Simulation summary

ScGe<sub>2</sub>SbSe<sub>5</sub> (#156) by rVV10 (remark: doubtful) => electron effective mass 0.54 m₀
SrMgO<sub>2</sub> (#62) by DFT-PBEsol (remark: doubtful: this method may have relaxed the cell to another structure than the given one) => electron effective mass 0.35 m₀
AuSbV<sub>2</sub>O<sub>7</sub> (#5), -1.5% equibiaxial strain in (001) by DFT-PBEsol (remark: doubtful) => electron effective mass 1.76 m₀
ordered Hf<sub>0.75</sub>Zr<sub>0.25</sub>O<sub>2</sub> (#121), -2% [001] uniaxial strain by DFT-PBEsol => electron effective mass 0.76 m₀
CaZn2O3 (P3m1) by DFT-PBE => electron effective mass 0.25 m₀
YGaAl<sub>6</sub>O<sub>12</sub> (#1) by DFT-PBE => electron effective mass 0.37 m₀
Ga5P2As3 (I-4m2), -0.5% uniaxial strain along [100] by DFT-PBE => electron effective mass 0.04 m₀
ordered Sn<sub>0.125</sub>Si<sub>0.875</sub>C (#160), strained +3.6% in shear between [0001] and [1-100] by DFT-PBEsol (remark: doubtful) => electron effective mass 0.51 m₀
SnGeS2 (P4mm) by DFT (LDA) (remark: doubtful: the gap is so narrow that the bands may be inverted) => electron effective mass 0.25 m₀
ordered In<sub>0.5</sub>Ga<sub>0.5</sub>S<sub>0.25</sub>Se<sub>0.75</sub> (#156) by PBE+D3(BJ) => electron effective mass 0.11 m₀
Mg2CdZn3O6 (Cm), -0.75% uniaxial strain along [001] by DFT-r2SCAN => electron effective mass 0.25 m₀
LiLu4InS8 (F-43m) by DFT-PBEsol => electron effective mass 0.24 m₀
zirconium diselenide (#29) by DFT-PBE => electron effective mass 1.20 m₀
cubic zirconia (#225) by DFT-r2SCAN => electron effective mass 0.85 m₀
ordered Ge<sub>0.125</sub>Si<sub>0.875</sub>C (#160), +0.8% equibiaxial strain in (0001) by r2SCAN+rVV10 => electron effective mass 0.45 m₀
PbGeSi<sub>4</sub>N<sub>8</sub> (#216) by DFT-PBEsol => electron effective mass 0.20 m₀
niobium pentoxide (#59), +0.75% equibiaxial strain in (010) by DFT (LDA) => electron effective mass 0.56 m₀; vs experiment: Nb2O5 (α): electron mass = 4 m_e (oxygen-deficient, n-type, Seebeck effect)
Ba<sub>2</sub>ZrPbO<sub>6</sub> (#87), +0.8% equibiaxial strain in (001) by DFT-r2SCAN => electron effective mass 0.37 m₀
ordered PbS<sub>0.5</sub>Se<sub>0.25</sub>Te<sub>0.25</sub> (#10), -0.5% equibiaxial strain in (001) by DFT-PBE (remark: doubtful: the gap is so narrow that the bands may be inverted) => electron effective mass 0.14 m₀
ordered CuI<sub>0.25</sub>Cl<sub>0.75</sub> (#215) by DFT (LDA) => electron effective mass 0.18 m₀
Ga<sub>2</sub>BP<sub>3</sub> (#156) by DFT (LDA) => electron effective mass 0.37 m₀
SrBrI, atomically thin sheet by PW91 => electron effective mass 0.39 m₀
Mg3Zn3W2N8 (Pm), +3% biaxial strain in the (001) plane, other dimensions held by DFT-PBEsol => electron effective mass 1.08 m₀
Sn2SiGeO8 (Pmmm), +0.5% biaxial strain in the (001) plane by DFT-PBEsol => electron effective mass 0.21 m₀